| crystal | symmetry | system | functional | remark | theoretical energy band gap [eV] | expt. |
|---|---|---|---|---|---|---|
| strontium platinum oxide (Sr2PtO3) | #44 | - | DFT-HSE06 | - | 1.95 | - |
| FeSi16C15 | #8 | - | DFT-HSE06 | - | 2.96 | - |
| Si3C4 | P42/mnm | - | DFT-HSE06 | - | 0.94 | - |
| Ag24BiO4(PO4)7 | #197 | - | HSEsol | - | 1.03 | - |
| gadolinium aluminum oxide (Gd12Al12O35) | #1 | - | DFT-HSE06 | - | 2.93 | - |
| lutetium indium oxide (Lu2In4O9) | #185 | - | DFT-r2SCAN | - | 1.90 | - |
| lithium zinc nickel oxide (Li2ZnNi3O8) | #198 | - | DFT-r2SCAN | - | 1.33 | - |
| Ca4Mg3Zn8Os(CO3)16 | #148 | - | HSEsol | - | 2.87 | - |
| Ba4Al6O12Te | #217 | - | DFT-r2SCAN | - | 3.25 | - |
| SrCa2GeI2 | C2/m | - | DFT-HSE06 | - | 1.14 | - |
| silver beryllium aluminum telluride (AgBeAlTe3) | #4 | - | r²SCAN+rVV10 | - | 2.08 | - |
| Sb2TeSe2 | #160 | - | G0W0 with spin-orbit coupling | - | 0.29 | - |
| Zr6Ge2Si | P-62m | - | DFT-r2SCAN | - | 0.00 | - |
| ZrTe3O8 | #206 | - | HSEsol | - | 5.14 | - |
| HgHfSe2 | P-3m1 | - | DD-r²SCANH with spin-orbit coupling | - | 0.72 | - |
| SnV(BO3)2 | #148 | - | DFT-HSE06 | - | 2.32 | - |
| Dy2O2S | #164 | - | DD-r²SCANH | 4f levels left out | 4.77 | - |
| Li4Al2SbTe2I3 | #115 | - | DD-RSH-CAM with spin-orbit coupling | - | 2.63 | - |
| Be8Ge8BiP15 | #1 | - | r²SCANh | - | 1.04 | - |
| potassium magnesium phosphide (KMgP) | #129 | start: r²SCAN | GW (G0W0 from r²SCAN) | - | 2.93 | - |
| iridium palladium platinum antimonide (IrPd12Pt3Sb16) | #164 | - | DFT-r2SCAN | - | 0.00 | - |
| gallium vanadium oxide (GaVO4) | #2 | - | DFT-HSE06 | - | 4.70 | - |
| CuGaSi2P4 | I-4 | - | DFT-r2SCAN | - | 1.16 | - |
| Al4SbAs3 | P-43m | - | DFT-HSE06 | - | 1.36 | - |
| lithium hafnium nitride (Li8Hf7N12) | #12 | - | DFT-r2SCAN | - | 1.58 | - |
| Bi3Sb3F22 | #1 | - | DFT-HSE06 | - | 5.41 | - |
| Ti6SiN4 | Cmcm | - | DFT-r2SCAN | - | 0.00 | - |
| rock-salt BaO | - | - | DD-r²SCANH with spin-orbit coupling | - | 4.29 | band gap = 3.98 eV (NaCl structure, 2 K, direct, at X) |
| GdAsO4 | #14 | - | DFT-HSE06 | - | 6.07 | - |
| CsTeO2F | #14 | - | DFT-HSE06 | - | 5.12 | - |
| LiP3H2 | #33 | - | DFT-HSE06 | - | 2.84 | - |
| Mg3In2Si3O12 | Ia-3d | - | DFT-HSE06 | - | 5.33 | - |